Q: What does PBE give for KLaSn2O6 (space group P4/mmm)?
A: The mean electron mass is 0.21 electron masses.

Task: estimate the PBE result for InS (space group Pnnm) (+3.6% biaxial strain in the (100) plane, other dimensions held).
Answer: mean electron mass 0.75 electron masses
In the lab, unstrained InS (orthorhombic, Pnnm) shows an electron mass of 0.4 m_e.

Q: What does r²SCAN give for AlGaS2Te (space group Imm2)?
A: The mean electron mass is 0.40 electron masses.

Q: What does r²SCAN give for TiSiO4 (space group F-43m) (under +2.4% shear between [110] and [001]) (remark: doubtful)?
A: The mean electron mass is 4.09 electron masses.

Q: What does mBJ give for BaSrTi2O6 (space group I4mm) (remark: doubtful: the cell's symmetry or starting geometry may have kept it from a lower structure)?
A: The mean electron mass is 0.88 electron masses.

Q: What does PBE give for hexagonal InGaO3 ([0001] axis strained by +3%, remaining dimensions unchanged)?
A: The mean electron mass is 0.15 electron masses.

Task: estimate the PBE result for 3R-MoS2 ((0001)-plane biaxial strain: +0.5%).
Answer: mean electron mass 0.64 electron masses
Measurements on MoS2 (P63/mmc) find an electron mass of 0.85 m_e (approximate, electron-doped surface layer, density of order 1e13 cm-2, ARPES).

Q: What does r2SCAN+rVV10 give for Ba2SrTi3O9 (space group Pm) ((001)-plane biaxial strain: -2.4%)?
A: The mean electron mass is 0.64 electron masses.

Task: estimate the optB88-vdW result for Ga2InBN4 (space group P3m1).
Answer: mean electron mass 0.17 electron masses

Task: estimate the PBEsol result for Cd2Zn2S3Se (space group P3m1) (+1.2% axial strain in the [1-100] direction).
Answer: mean electron mass 0.12 electron masses

Task: estimate the rev-vdW-DF2 result for SbBN2 (space group P-3m1) (+4.5% axial strain in the [0001] direction).
Answer: mean electron mass 0.52 electron masses

Task: estimate the RPBE result for CdPbSeTe (space group P3m1).
Answer: mean electron mass 0.18 electron masses

Task: estimate the PBEsol result for Y2ScGaN4 (space group R-3m) ([1-100] axis strained by -4.5%, remaining dimensions unchanged) (remark: doubtful).
Answer: mean electron mass 0.27 electron masses

Q: What does PBE give for 2H-YCuO2 (space group P63/mmc) (at 9 GPa)?
A: The mean electron mass is 0.78 electron masses.

Task: estimate the GFN1-xTB (tight binding) result for B2NP (space group P-6m2) (pressurized to 6 GPa) (remark: doubtful: it relaxed to a cell whose proportions differ from the given one's by over 8%).
Answer: mean electron mass 0.54 electron masses

Q: What does LAK give for LiGaO2 (space group P4/mmm) (+1.6% axial strain in the [001] direction)?
A: The mean electron mass is 0.21 electron masses.

Task: estimate the r²SCAN result for N-phase NaNbO3.
Answer: mean electron mass 1.02 electron masses

Q: What does PBE give for MgZn4S4Se (space group R3m) (+1.5% axial strain in the [0001] direction)?
A: The mean electron mass is 0.17 electron masses.

Q: What does mBJ give for Au2BiScO4 (space group P-3m1)?
A: The mean electron mass is 0.63 electron masses.

Task: estimate the LDA result for Ga3AlP3As (space group Cm) ((001) plane strained biaxially by +3%, remaining dimensions unchanged).
Answer: mean electron mass 0.09 electron masses

Task: estimate the PBEsol result for Cs2Pb2Cl3Br3 (space group P-4m2) ((001)-plane biaxial strain: -1%).
Answer: mean electron mass 0.23 electron masses

Q: What does LDA+U give for ZnSnO3 (space group R32) (pressurized to 2.5 GPa)?
A: The mean electron mass is 0.21 electron masses.

Q: What does WC give for Sn9Ge3O16 (space group C222)?
A: The mean electron mass is 0.26 electron masses.

Q: What does r²SCAN give for Hf3GeO8 (space group Cmmm) (at 9 GPa)?
A: The mean electron mass is 0.74 electron masses.

Q: What does WC give for Rb2K3Cl5 (space group C2/m) ((010) plane strained biaxially by +2.4%, remaining dimensions unchanged)?
A: The mean electron mass is 0.39 electron masses.

Q: What does r²SCAN give for LiNbO3-type LiTaO3?
A: The mean electron mass is 1.09 electron masses.

Q: What does WC give for rock salt RbBr (space group Fm-3m)?
A: The mean electron mass is 0.37 electron masses.

Q: What does LDA give for LiBiHf2O6 (space group Fm-3m) (remark: doubtful)?
A: The mean electron mass is 0.25 electron masses.

Task: estimate the RPBE result for Mg2SnGeO6 (space group R3).
Answer: mean electron mass 0.30 electron masses

Q: What does PBEsol give for Pb2ZnSSe2 (space group Cm)?
A: The mean electron mass is 0.31 electron masses.

Q: What does PBEsol give for Ta2O5 (space group Pmm2) (-1.2% axial strain in the [010] direction)?
A: The mean electron mass is 0.58 electron masses.

Task: estimate the mBJ result for Cd4Te3Se (space group P-43m) (under +5.4% shear between [001] and [110]).
Answer: mean electron mass 0.15 electron masses